According to r²SCAN, O3-NaScO2 (temperature: 300) has a lattice thermal conductivity in its best direction at 300 K by the Boltzmann equation in r2SCAN of 15.41 W/(m K), a lattice thermal conductivity in its worst direction at 300 K by the Boltzmann equation in r2SCAN of 6.92 W/(m K), a ratio of the best direction's lattice thermal conductivity to the worst's at 300 K by the Boltzmann equation in r2SCAN of 2.23, a mean lattice thermal conductivity with one isotope of each element at 300 K by the Boltzmann equation in r2SCAN of 12.58 W/(m K), a mean width of the phonons, as a share of their frequency, at 300 K by the Boltzmann equation in r2SCAN of 1.7 % and a free path beyond which half of the heat is carried at 300 K by the Boltzmann equation in r2SCAN of 15.6 nm.

At the r2SCAN+rVV10 level, CaCl2-type CaBr2 in Pnnm (temperature: 300) shows a lattice thermal conductivity in its best direction at 300 K by the Boltzmann equation in r2SCAN of 1.73 W/(m K), a lattice thermal conductivity in its worst direction at 300 K by the Boltzmann equation in r2SCAN of 1.38 W/(m K), a ratio of the best direction's lattice thermal conductivity to the worst's at 300 K by the Boltzmann equation in r2SCAN of 1.25, a mean lattice thermal conductivity with one isotope of each element at 300 K by the Boltzmann equation in r2SCAN of 1.58 W/(m K), a mean width of the phonons, as a share of their frequency, in r2SCAN with dispersion forces at 300 K of 3.2 % and a share of the lattice thermal conductivity that is tunnelling between modes in r2SCAN with dispersion forces at 300 K of 7 %.

At the r²SCAN level, Al2UO6 in P-31m (temperature: 300) shows a lattice thermal conductivity in its best direction at 300 K by the Boltzmann equation in r2SCAN of 22.18 W/(m K), a lattice thermal conductivity in its worst direction at 300 K by the Boltzmann equation in r2SCAN of 21.79 W/(m K), a ratio of the best direction's lattice thermal conductivity to the worst's at 300 K by the Boltzmann equation in r2SCAN of 1.02, a mean lattice thermal conductivity with one isotope of each element at 300 K by the Boltzmann equation in r2SCAN of 21.95 W/(m K), a mean width of the phonons, as a share of their frequency, at 300 K by the Boltzmann equation in r2SCAN of 0.9 % and a share of the lattice thermal conductivity that is tunnelling between modes at 300 K by the Boltzmann equation in r2SCAN of 2 %.

At the r²SCAN level, Li2B2Se5 in Cmme (temperature: 300) shows a lattice thermal conductivity in its best direction at 300 K by the Boltzmann equation in r2SCAN of 0.97 W/(m K), a lattice thermal conductivity in its worst direction at 300 K by the Boltzmann equation in r2SCAN of 0.71 W/(m K), a ratio of the best direction's lattice thermal conductivity to the worst's at 300 K by the Boltzmann equation in r2SCAN of 1.37, a mean lattice thermal conductivity with one isotope of each element at 300 K by the Boltzmann equation in r2SCAN of 0.89 W/(m K), a mean width of the phonons, as a share of their frequency, at 300 K by the Boltzmann equation in r2SCAN of 4.8 % and a share of the lattice thermal conductivity that is tunnelling between modes at 300 K by the Boltzmann equation in r2SCAN of 17 %.